At the PBEsol on HSE06 geometries level, an As dangling bond (backed by one Al, one Ga and one In) with added OH (charge -1; spin moment 1 μB; 0.1 Å into the In0.5Ga0.5As from the interface; nearest its centre are H at 1.2 Å, O at 1.3 Å and Al at 1.7 Å) in a stack of Al2O3 on As-terminated In0.5Ga0.5As(001) (remark: atoms' shifts narrowly missed their lab check; one small model of the interface; the alloy is an ordered stand-in; the passivant doesn't stay bonded at the defect; the defect has rebonded away from its first site) shows an initial-state shift in the 3d binding energy of one indium atom caused by the defect centered 3.9 Å away of -0.20 eV, an initial-state shift in the 2p binding energy of one aluminum atom caused by the defect centered 4.0 Å away of -0.34 eV, a defect-induced O 1s XPS binding energy shift in the initial-state approximation for the one atom of the lower-valued of 2 types located 4.0 Å from the center of the defect of -0.37 eV, an initial-state O 1s core-level shift (CLS) in binding energy due to the defect for a single atom at 4.0 Å from its centre (higher in value of 2 inequivalent sites there) of -0.03 eV, an initial-state shift in the 3d binding energy of one arsenic atom caused by the defect centered 4.1 Å away of 0.02 eV and an initial-state shift in the 1s binding energy of one oxygen atom caused by the defect centered 4.6 Å away of -0.51 eV.

At the PBEsol on HSE06 geometries level, an O vacancy (charge +2; at the interface; nearest its centre are O at 1.9 Å, O at 2.0 Å and O at 2.3 Å) in a stack of amorphous HfO2/amorphous In2O3 heterostructure (remark: atoms' shifts narrowly missed their lab check; one small model of the interface; includes a wider rearrangement of the stack) shows an initial-state shift in the 3d binding energy of one indium atom caused by the defect centered 2.6 Å away of 0.41 eV, an initial-state shift in the 1s binding energy of one oxygen atom caused by the defect centered 2.9 Å away of 0.23 eV, an initial-state shift in the 1s binding energy of one oxygen atom caused by the defect centered 3.0 Å away of 0.30 eV, an initial-state shift in the 1s binding energy of one oxygen atom caused by the defect centered 3.1 Å away of 0.56 eV, a defect-induced O 1s XPS binding energy shift in the initial-state approximation for an atom located 3.3 Å from the center of the defect, ranked 3rd of the 3 types there in descending order of value of 0.20 eV and a defect-induced chemical shift of the oxygen 1s binding energy (initial state, one atom, 2nd highest value among 3 environments at 3.3 Å from the defect centre) of 0.28 eV.

According to PBEsol on HSE06 geometries, an O vacancy with added 2 H (charge +4; 2.3 Å into the amorphous In3GaZn2O8 from the interface; nearest its centre are In at 1.6 Å, O at 2.1 Å and O at 2.1 Å) in a stack of amorphous Al2O3/amorphous In3GaZn2O8 heterostructure (remark: atoms' shifts narrowly missed their lab check; one small model of the interface; includes a wider rearrangement of the stack; an unsure alignment; the passivant doesn't stay bonded at the defect; the defect has rebonded away from its first site) has an initial-state shift in the 3d binding energy of one indium atom caused by the defect centered 1.6 Å away of 0.66 eV, a defect-induced O 1s XPS binding energy shift in the initial-state approximation for the one atom of the lower-valued of 2 types located 2.1 Å from the center of the defect of 1.14 eV, an initial-state O 1s core-level shift (CLS) in binding energy due to the defect for a single atom at 2.1 Å from its centre (higher in value of 2 inequivalent sites there) of 2.20 eV, an initial-state shift in the 3d binding energy of one indium atom caused by the defect centered 2.4 Å away of 0.43 eV, a defect-induced O 1s XPS binding energy shift in the initial-state approximation for an atom located 2.9 Å from the center of the defect, ranked 3rd of the 3 types there in descending order of value of 0.30 eV and a defect-induced chemical shift of the oxygen 1s binding energy (initial state, one atom, 2nd highest value among 3 environments at 2.9 Å from the defect centre) of 0.49 eV.

According to PBEsol on HSE06 geometries, a Ga vacancy with added 2 H (charge -1; 2.9 Å into the amorphous InGa3Zn2O8 from the interface; nearest its centre are H at 1.0 Å, H at 1.1 Å and O at 1.7 Å) in a stack of amorphous HfO2 on amorphous InGa3Zn2O8 (remark: atoms' shifts narrowly missed their lab check; one small model of the interface; includes a wider rearrangement of the stack) has an initial-state shift in the 3d binding energy of one indium atom caused by the defect centered 2.9 Å away of -0.04 eV, an initial-state shift in the 2p binding energy of one zinc atom caused by the defect centered 2.9 Å away of -0.69 eV, an initial-state shift in the 1s binding energy of one oxygen atom caused by the defect centered 3.1 Å away of 0.48 eV, an initial-state shift in the 2p binding energy of one gallium atom caused by the defect centered 3.1 Å away of -0.29 eV, an initial-state shift in the 4f binding energy of one hafnium atom caused by the defect centered 3.4 Å away of 0.33 eV and a defect-induced In 3d XPS binding energy shift in the initial-state approximation for the one atom of the lower-valued of 2 types located 3.5 Å from the center of the defect of -0.39 eV.